Compound; System; Functional; Remark; Result
isolated system of one neutral phosphorus atom and one neutral tellurium atom; lowest electronic state found, relative to the separated-atom limit; scalar-relativistic LDA; not checked against measurements; "pair interaction energy at an interatomic distance of 1.2 Å 59.00 eV; pair interaction energy at an interatomic distance of 1.3 Å 38.83 eV; pair interaction energy at an interatomic distance of 1.4 Å 24.48 eV; pair interaction energy at an interatomic distance of 1.5 Å 14.36 eV; pair interaction energy at an interatomic distance of 1.6 Å 7.355 eV; pair interaction energy at an interatomic distance of 1.8 Å -0.467 eV"
isolated system of one neutral sodium atom and one neutral rubidium atom; lowest electronic state found, relative to the separated-atom limit; scalar-relativistic ωB97M-V; not checked against measurements; "pair interaction energy at an interatomic distance of 1.8 Å 4.954 eV; pair interaction energy at an interatomic distance of 2 Å 2.504 eV; pair interaction energy at an interatomic distance of 2.2 Å 1.232 eV; pair interaction energy at an interatomic distance of 2.4 Å 0.502 eV; pair interaction energy at an interatomic distance of 2.6 Å 0.034 eV; pair interaction energy at an interatomic distance of 2.8 Å -0.283 eV"
Ba–Ba pair (neutral atoms, isolated); lowest electronic state found, relative to the separated-atom limit; scalar-relativistic LDA; not checked against measurements; "pair interaction energy at an interatomic distance of 0.35 Å 10883.9 eV; pair interaction energy at an interatomic distance of 0.4 Å 7503.9 eV; pair interaction energy at an interatomic distance of 0.45 Å 5357.8 eV; pair interaction energy at an interatomic distance of 0.5 Å 3820.6 eV; pair interaction energy at an interatomic distance of 0.6 Å 2083.9 eV; pair interaction energy at an interatomic distance of 0.7 Å 1267.4 eV"
isolated system of one neutral nickel atom and one neutral arsenic atom; lowest electronic state found, relative to the separated-atom limit; scalar-relativistic CCSD(T); not checked against measurements; "pair interaction energy at an interatomic distance of 0.25 Å 9522.4 eV; pair interaction energy at an interatomic distance of 0.8 Å 277.8 eV; pair interaction energy at an interatomic distance of 0.9 Å 164.9 eV; pair interaction energy at an interatomic distance of 1 Å 96.60 eV; pair interaction energy at an interatomic distance of 1.1 Å 57.36 eV; pair interaction energy at an interatomic distance of 1.2 Å 34.44 eV"
isolated system of one neutral calcium atom and one neutral bromine atom; lowest electronic state found, relative to the separated-atom limit; scalar-relativistic Hartree-Fock; not checked against measurements; "pair interaction energy at an interatomic distance of 2 Å 0.593 eV; pair interaction energy at an interatomic distance of 2.2 Å -1.858 eV"
isolated system of one neutral carbon atom and one neutral silicon atom; lowest electronic state found, relative to the separated-atom limit; scalar-relativistic Hartree-Fock; not checked against measurements; "pair interaction energy at an interatomic distance of 0.07 Å 10895.4 eV; pair interaction energy at an interatomic distance of 0.1 Å 6470.8 eV; pair interaction energy at an interatomic distance of 0.125 Å 4548.0 eV; pair interaction energy at an interatomic distance of 0.15 Å 3364.4 eV; pair interaction energy at an interatomic distance of 0.2 Å 2046.0 eV; pair interaction energy at an interatomic distance of 0.25 Å 1351.1 eV"
an isolated pair of neutral I and Ir atoms; lowest electronic state found, relative to the separate atoms; scalar-relativistic CCSD(T); "not checked against measurements; lacks spin-orbit coupling, which matters here"; "pair interaction energy at an interatomic distance of 2 Å 0.353 eV; pair interaction energy at an interatomic distance of 2.2 Å -1.891 eV"
isolated system of one neutral boron atom and one neutral xenon atom; lowest electronic state found, relative to the separated-atom limit; scalar-relativistic PBE0; not checked against measurements; "pair interaction energy at an interatomic distance of 1.6 Å 6.616 eV; pair interaction energy at an interatomic distance of 1.8 Å 3.141 eV; pair interaction energy at an interatomic distance of 2 Å 1.508 eV; pair interaction energy at an interatomic distance of 2.2 Å 0.708 eV; pair interaction energy at an interatomic distance of 2.4 Å 0.307 eV; pair interaction energy at an interatomic distance of 2.6 Å 0.110 eV"
isolated system of one neutral zinc atom and one neutral thallium atom; lowest electronic state found, relative to the separated-atom limit; scalar-relativistic PBE0; "not checked against measurements; lacks spin-orbit coupling, which matters here"; "pair interaction energy at an interatomic distance of 1.1 Å 130.2 eV; pair interaction energy at an interatomic distance of 1.2 Å 83.01 eV; pair interaction energy at an interatomic distance of 1.3 Å 53.51 eV; pair interaction energy at an interatomic distance of 1.4 Å 34.91 eV; pair interaction energy at an interatomic distance of 1.5 Å 22.83 eV; pair interaction energy at an interatomic distance of 1.6 Å 14.93 eV"
an isolated pair of neutral Sr and Ba atoms; lowest electronic state found, relative to the separate atoms; scalar-relativistic MP2; not checked against measurements; "pair interaction energy at an interatomic distance of 0.35 Å 8227.7 eV; pair interaction energy at an interatomic distance of 0.4 Å 5634.5 eV; pair interaction energy at an interatomic distance of 0.45 Å 4033.1 eV; pair interaction energy at an interatomic distance of 0.5 Å 2997.5 eV; pair interaction energy at an interatomic distance of 0.6 Å 1742.8 eV; pair interaction energy at an interatomic distance of 0.7 Å 1031.0 eV"
an isolated pair of neutral Cd and Bi atoms; lowest electronic state found, relative to the separate atoms; scalar-relativistic CCSD(T); not checked against measurements; "pair interaction energy at an interatomic distance of 0.9 Å 548.2 eV; pair interaction energy at an interatomic distance of 1 Å 351.3 eV; pair interaction energy at an interatomic distance of 1.1 Å 227.2 eV"
isolated system of one neutral vanadium atom and one neutral tantalum atom; lowest electronic state found, relative to the separated-atom limit; scalar-relativistic PBE0; "not checked against measurements; lacks spin-orbit coupling, which matters here"; "pair interaction energy at an interatomic distance of 1 Å 121.2 eV; pair interaction energy at an interatomic distance of 1.1 Å 71.21 eV; pair interaction energy at an interatomic distance of 1.2 Å 41.16 eV; pair interaction energy at an interatomic distance of 1.3 Å 22.89 eV; pair interaction energy at an interatomic distance of 1.4 Å 12.02 eV; pair interaction energy at an interatomic distance of 1.5 Å 5.389 eV"
isolated system of one neutral phosphorus atom and one neutral mercury atom; lowest electronic state found, relative to the separated-atom limit; scalar-relativistic r2SCAN; not checked against measurements; "pair interaction energy at an interatomic distance of 2 Å 1.300 eV; pair interaction energy at an interatomic distance of 2.2 Å 0.368 eV; pair interaction energy at an interatomic distance of 2.4 Å -0.069 eV; pair interaction energy at an interatomic distance of 2.6 Å -0.184 eV"
an isolated pair of neutral Y and Ba atoms; lowest electronic state found, relative to the separate atoms; scalar-relativistic CCSD(T); "not checked against measurements; less sure, as one determinant describes the pair poorly"; "pair interaction energy at an interatomic distance of 2.2 Å 3.636 eV; pair interaction energy at an interatomic distance of 2.4 Å 1.785 eV"
an isolated pair of neutral Ni and Cu atoms; lowest electronic state found, relative to the separate atoms; scalar-relativistic PBE0; not checked against measurements; "pair interaction energy at an interatomic distance of 0.6 Å 653.3 eV; pair interaction energy at an interatomic distance of 0.7 Å 379.9 eV; pair interaction energy at an interatomic distance of 0.8 Å 229.1 eV; pair interaction energy at an interatomic distance of 0.9 Å 137.9 eV; pair interaction energy at an interatomic distance of 1 Å 82.72 eV; pair interaction energy at an interatomic distance of 1.1 Å 49.87 eV"
isolated system of one neutral selenium atom and one neutral tungsten atom; lowest electronic state found, relative to the separated-atom limit; scalar-relativistic PBE0; not checked against measurements; "pair interaction energy at an interatomic distance of 0.35 Å 8617.2 eV; pair interaction energy at an interatomic distance of 0.4 Å 5869.4 eV; pair interaction energy at an interatomic distance of 0.45 Å 4134.1 eV; pair interaction energy at an interatomic distance of 0.5 Å 2969.7 eV; pair interaction energy at an interatomic distance of 0.6 Å 1553.6 eV; pair interaction energy at an interatomic distance of 0.7 Å 859.3 eV"